DFT results

We ran DFT-PBEsol on alpha-trilithium hexahydroaluminate and found that its conduction-band effective mass is 0.64 m_e.
We ran DFT-PBE on SnPb<sub>3</sub>Te<sub>4</sub> in P4/mmm, tetragonal ((001) in-plane biaxial strain of +2.4%, no out-of-plane cell relaxation) and found that its conduction-band effective mass is 0.14 m_e.